DFT results

| compound | system | method | remark | energy relative to the polar Pca21 phase [meV per formula unit] |
|---|---|---|---|---|
| tetragonal (P42/nmc) ZrO2 with S on 3.12% of the anion sites | stress-free, Zr32O62S2 cell | r2SCAN+rVV10 | this method missed its lab check; the tetragonal cell is distorted, and is tetragonal only on average | 38.6 |
| P21/c Hf0.5Zr0.5O2 with 3.12% of the cations replaced by Al and 3.12% by P | stress-free, one quasi-random Hf15Zr15AlPO64 cell | DFT (LDA) | not checked against measurements | -51.4 |
| HfO2 in the tetragonal P42/nmc phase with 3.12% strontium and 6.25% niobium substitution on the cation sublattice | stress-free, one quasi-random Hf29Nb2SrO64 cell | r2SCAN+rVV10 | this method missed its lab check; the tetragonal cell is distorted, and is tetragonal only on average | 45.2 |
| non-polar orthorhombic (Pbcn) HfO2 with Al on 3.12% of the cation sites, Y on 3.12% of the cation sites and compensating vacancies on 1.56% of the O sites | stress-free, one quasi-random Hf30AlYO63 cell | DFT-PBEsol | not checked against measurements | 59.8 |
| ZrO2 in the tetragonal P42/nmc phase with 6.25% magnesium and 12.5% niobium substitution on the cation sublattice | stress-free, one quasi-random Zr26Nb4Mg2O64 cell | DFT-PBEsol | the same calculation in r2SCAN+rVV10 missed its lab check | 22.1 |
| (Si, Ti):HfO2, antipolar orthorhombic Pbca, Si/(all cations) = 6.25%, Ti/(all cations) = 6.25% | stress-free, one quasi-random Hf28Si2Ti2O64 cell | DFT-PBEsol | not checked against measurements; the polar phase is strongly distorted | 22.5 |
| antipolar orthorhombic HfO2 (Pbca) with 12.5 cat.% La, 6.25 cat.% Si and charge-compensating oxygen vacancies (3.12% of O sites) | stress-free, one quasi-random Hf26La4Si2O62 cell | DFT-PBEsol | not checked against measurements | -3.7 |
| P21/c ZrO2 with 3.12% of the cations replaced by Mg and 6.25% by Nb | stress-free, one quasi-random Zr29Nb2MgO64 cell | HSE06 on r2SCAN+rVV10 geometries | not checked against measurements | -59.6 |
| P42/nmc tetragonal ZrO2, Tm on 18.8% of cation sites, compensating O vacancies on 4.69% of O sites | stress-free, one quasi-random Zr26Tm6O61 cell | HSE06 on r2SCAN+rVV10 geometries | the same calculation in r2SCAN+rVV10 missed its lab check; the polar phase is strongly distorted; nearer to cubic than to tetragonal | -58.4 |
| Pbca Hf0.5Zr0.5O2 doped with 6.25% La on the cation sublattice, with 1.56% charge-compensating plus 3.12% uncompensated vacancies on the O sublattice | stress-free, one quasi-random Hf15Zr15La2O61 cell | DFT-PBEsol | not checked against measurements | -7.0 |